With PBEsol, we obtain for trigonal NiRhAl₂ in P3m1 (at the lattice parameters of NiCuAl₂) a density of states within about 0.2 eV of the Fermi energy of 0.611 states/eV per atom, a Fermi velocity averaged over the Fermi surface of 3.951 10⁵ m/s, an intraband plasma frequency ωp (isotropic average) of 5.162 eV, a Drude ħω_p (ab-plane component) of 5.779 eV, a c-axis Drude plasma frequency of 3.624 eV and a directionally averaged resistivity–mean free path product of 9.094 10⁻¹⁶ Ω m². Calculations on LaPtSi2 in R-3m with LDA yield a density of states within about 0.2 eV of the Fermi energy of 0.385 states/eV per atom and a Fermi velocity averaged over the Fermi surface of 5.487 10⁵ m/s. Calculations on IrNiSi4 in R-3m with LDA yield a density of states within about 0.2 eV of the Fermi energy of 0.219 states/eV per atom. Calculations on CaLu3 in P-6m2 with SCAN yield a density of states within about 0.2 eV of the Fermi energy of 1.457 states/eV per atom and a Fermi velocity averaged over the Fermi surface of 1.401 10⁵ m/s. Calculations on rhombohedral NaCoF₆ in R3̄ (at the lattice parameters of NaIrF₆) with SCAN+rVV10 yield a density of states within about 0.2 eV of the Fermi energy of 0.921 states/eV per atom, a DOS spin polarization near EF of -100 % and a maximum spin magnetic moment on a single atom of 1.260 μ_B. With AM05, we obtain for orthorhombic HfZrCoNi in Amm2 (-1% biaxial strain parallel to (001)) a density of states within about 0.2 eV of the Fermi energy of 0.789 states/eV per atom and a Fermi velocity averaged over the Fermi surface of 3.018 10⁵ m/s. With r2SCAN+SOC, we obtain for rhombohedral In₄AsBi₃ in R3m (at the lattice parameters of Ga₄AsBi₃) a density of states within about 0.2 eV of the Fermi energy of 0.038 states/eV per atom. Calculations on rhombohedral ZrCoGe₂Si₂ in R3m with r2SCAN+rVV10 yield a density of states within about 0.2 eV of the Fermi energy of 0.259 states/eV per atom.